Computed values

* 1T-HfTe2 [P-3m1], under 1.5 GPa pressure: rVV10 mean density of states in a window of roughly ±0.2 eV centred on EF 0.287 states/eV per atom, mean Fermi speed 4.318 10⁵ m/s
* BaV2P2 [I4/mmm]: DFT-PBEsol basal-plane ρλ 13.35 10⁻¹⁶ Ω m², c-axis resistivity–mean free path product 28.43 10⁻¹⁶ Ω m², isotropic Poisson ratio (VRH) 0.285
* ordered Ga0.8Al0.2P [R3m]: DFT-PBEsol average volume per atom 20.2 Å^3/atom
* CuRu2Ta [I-4m2]: MACE-MPA-0 (machine-learned potential) bulk modulus B 229 GPa
* CuAu2Mg3 [Cmmm]: DFT-r2SCAN average volume per atom 16.8 Å^3/atom
* AgCa2 [I4/mcm]: optB88-vdW mean density of states in a window of roughly ±0.2 eV centred on EF 0.791 states/eV per atom
* cubic Mg2Si, ε_biax = +2% in the (110) plane: SevenNet-0+D3(BJ) (machine-learned potential) E_strain 4.956 meV/atom, average in-plane normal stress (+ tensile, − compressive) 1.848 GPa
* Mg5OSe4 [Immm]: MACE-MPA-0 (machine-learned potential) lowest optical-branch frequency at the BZ center (negative for an imaginary mode) -227.2 cm⁻¹
* HfNbCGa [P6_3mc]: WC mean density of states in a window of roughly ±0.2 eV centred on EF 0.278 states/eV per atom
* PdYP [P6_3/mmc], fixed LaPdP cell: PET-OMat-S (machine-learned potential) (remark: without LO-TO splitting) highest optical phonon frequency at Γ 237 cm⁻¹
* ordered Mg0.5Zn0.5O [P4/mmm]: DFT-PBEsol lowest optical-branch frequency at the BZ center (negative for an imaginary mode) 185.3 cm⁻¹, average lattice thermal conductivity at 300 K 17.67 W/m·K, phonon thermal conductivity κph in the plane normal to c at 300 K 17.87 W/m·K, c-axis κ_lat at 300 K 17.27 W/m·K, average κL at 300 K (isotopically pure) 18.11 W/m·K
* hexagonal BaBr2 [P-62m]: DFT-HSE06 calculated electronic band gap 5.00 eV